formula	symmetry	case	method	nuclear quadrupole coupling constant of osmium [mm/s]	zz component of the Os electric-field-gradient tensor in its principal axis system [×10²¹ V/m²]	asymmetry parameter of the electric field gradient at Os
La6OsCl10	P-1	Os-189 Mossbauer data	r2SCAN+rVV10	62.99	88.4	0.19
CsOsIrP2	I-4m2	Os-189 Mossbauer data	r2SCAN	12.67	17.8	0.00
C14H12Cl2N2O2Os	C2/c	189Os Mössbauer spectrum	r2SCAN+rVV10	26.04	36.6	0.00
OsOF3	Cmcm	Os-189 Mossbauer data	r2SCAN+rVV10	-16.16	-22.7	0.21
Ba2OsO5(OH)	Cm	Os-189 Mossbauer data	r2SCAN	15.95	22.4	0.82
Pb2OsO5(OH)	Cm	Os-189 Mossbauer data	r2SCAN	19.76	27.7	0.95
BaCaOsO6	P312	Os-189 Mossbauer data	r2SCAN	-0.96	-1.35	0.00
KTl2OsCl8	P2/m	Os-189 Mossbauer data	r2SCAN+rVV10	-12.16	-17.1	0.02
LiBa2OsN4	P21/m	Os-189 Mossbauer data	r2SCAN	-3.00	-4.21	0.18
K3OsN3	Cmcm	Os-189 Mossbauer data	r2SCAN	45.46	63.8	0.17
Ra2GdOsO6	Fm-3m	Os-189 Mossbauer data	r2SCAN	0.21	0.30	0.00
KOsH2Br8	P-1	Os-189 Mossbauer data	r2SCAN+rVV10	3.96	5.56	0.33
C7H5ClO2Os	P21/c	Os-189 Mossbauer data	r2SCAN+rVV10	17.37	24.4	0.94
OsCl2F3	P-1	Os-189 Mossbauer data	r2SCAN+rVV10	-22.22	-31.2	0.36
Na4OsN3	Cc	Os-189 Mossbauer data	r2SCAN	28.45	39.9	0.29
Bi3OsO8	P-1	Os-189 Mossbauer data	r2SCAN	11.58	16.3	0.29